Computed values

| Compound | Symmetry | Method | Im ε$_{inter}$ at ħω = 0.5 eV | Im ε$_{inter}$ at ħω = 0.75 eV | Im ε$_{inter}$ at ħω = 1 eV | Im ε$_{inter}$ at ħω = 1.25 eV | Im ε$_{inter}$ at ħω = 1.5 eV | Im ε$_{inter}$ at ħω = 2 eV |
|---|---|---|---|---|---|---|---|---|
| Pd$_4$La$_2$SbAs$_3$ | P-4m2 | r²SCAN | 72 | 42 | 22 | 17 | 14 | 13 |